Computed values

| Crystal | Space group | System | Theory | Remark | Result |
|---|---|---|---|---|---|
| monoclinic NdSO5H | P21/c | calcium-on-neodymium substitution, at the chemical potential limit most favorable to the defect | r2SCAN with HSE06 band edges | further charges may be stable | formation energy with Fermi level at valence band top (charge 0) 1.88 eV; formation energy with Fermi level at valence band top (charge -1) 3.72 eV |
| monoclinic CuSi2P3 | Cc | magnesium-on-copper substitution, at the chemical potential limit most favorable to the defect | r2SCAN with HSE06 band edges | further charges may be stable | formation energy with Fermi level at valence band top (charge +1) 0.18 eV; formation energy with Fermi level at valence band top (charge 0) 1.13 eV |
| Ba2Nb2O7 | Cmc21 | K on Ba's site, site 4a at 0 0.05 0, in the growth that favours it most | r2SCAN with HSE06 band edges | - | formation energy with Fermi level at valence band top (charge +1) 1.21 eV; formation energy with Fermi level at valence band top (charge -1) 2.40 eV |
| Bi6WO12 | R-3 | V on W's site, in the growth that favours it most | r2SCAN+rVV10 with HSE06 band edges | - | formation energy with Fermi level at valence band top (charge -1) 2.58 eV; formation energy with Fermi level at valence band top (charge -2) 4.69 eV |
| orthorhombic La2NBr2F | Ibam | erbium-on-lanthanum substitution, at the chemical potential limit most favorable to the defect | r2SCAN with HSE06 band edges | - | formation energy with Fermi level at valence band top (charge 0) 0.46 eV |
| orthorhombic CuP2Se | Pbca | phosphorus vacancy, 8c site (0.2, 0.52, 1.0), most favorable growth conditions for this defect | r2SCAN+rVV10 with HSE06 band edges | further charges may be stable | formation energy with Fermi level at valence band top (charge -1) 2.42 eV; formation energy with Fermi level at valence band top (charge -2) 3.61 eV; formation energy with Fermi level at valence band top (charge -3) 5.09 eV |
| monoclinic C10Cl8 | P21/c | chlorine vacancy, 4e site (0.25, 0.57, 0.26), in equilibrium with the decomposition products of the host | r2SCAN+rVV10 with HSE06 band edges | - | formation energy with Fermi level at valence band top (charge 0) 2.15 eV; formation energy with Fermi level at valence band top (charge -1) 4.37 eV |
| hexagonal LaSeF | P63/mmc | selenium self-interstitial, at the chemical potential limit most favorable to the defect | r2SCAN with HSE06 band edges | further charges may be stable | formation energy with Fermi level at valence band top (charge +2) 1.25 eV; formation energy with Fermi level at valence band top (charge +1) 1.90 eV; formation energy with Fermi level at valence band top (charge 0) 2.42 eV |
| orthorhombic PdS2 | Pbca | nitrogen-on-sulfur substitution, at the chemical potential limit most favorable to the defect | r2SCAN+rVV10 with HSE06 band edges | - | formation energy with Fermi level at valence band top (charge 0) 3.40 eV; formation energy with Fermi level at valence band top (charge -1) 3.58 eV |
| NaBS2 | R-3c | S on B's site, in the growth that favours it most | r2SCAN with HSE06 band edges | - | formation energy with Fermi level at valence band top (charge +1) 0.48 eV; formation energy with Fermi level at valence band top (charge 0) 1.37 eV; formation energy with Fermi level at valence band top (charge -1) 2.95 eV |
| W2MoSe2S4 | P-6m2 | Re on W's site, in the growth that favours it most | r2SCAN+rVV10 with HSE06 band edges | further charges may be stable | formation energy with Fermi level at valence band top (charge +1) 0.25 eV; formation energy with Fermi level at valence band top (charge -1) 2.62 eV |
| monoclinic KAuI4O12 | C2 | fluorine-on-oxygen substitution, Wyckoff position 4c at (0.03, 0.43, 0.2), chemical potentials set by the host's decomposition phases | r2SCAN with HSE06 band edges | further charges may be stable | formation energy with Fermi level at valence band top (charge +1) -1.52 eV |